{"formula": "low-cristobalite SiO2 (101) facet terminated by single silanols at 4.9/nm²", "case": "C atom (in C6H16HfN2; bonded to 3 H and C; one of 2 alike) of the adsorbed product of the step O-H* + O-Hf(NEtMe)3* → (O)2Hf(NEtMe)2* + HNEtMe (earlier: Hf(NEtMe)4 binds at O-H and loses NEtMe as HNEtMe), coverage 0.61 per nm²", "xc": "r²SCAN on r²SCAN+rVV10 geometries", "remark": "the product may have lower forms", "Bader atomic charge q(C) in the electronic ground state [e]": 0.00, "net Bader charge of the core-ionized carbon atom, core-hole charge included [e]": -1.09, "screening electrons gained by the adsorbate with the core hole (Bader count, which overstates charge transfer)": 0.08, "highest minus lowest initial-state C 1s core-level shift (CLS) among like atoms [eV]": 0.17}
{"formula": "(2×2)-O_hcp/Ru(0001) at θ_O = 0.25", "case": "C atom (bonded to 3 H and C; one of 3 alike) of intact adsorbed (2,4-dimethylpentadienyl)(ethylcyclopentadienyl)ruthenium, coverage 0.99 per nm²", "xc": "r²SCAN on r²SCAN+rVV10 geometries", "remark": "the hole is probably overscreened in this small cell", "net Bader charge of the core-ionized carbon atom, core-hole charge included [e]": -1.14, "screening electrons gained by the adsorbate with the core hole (Bader count, which overstates charge transfer)": 0.44}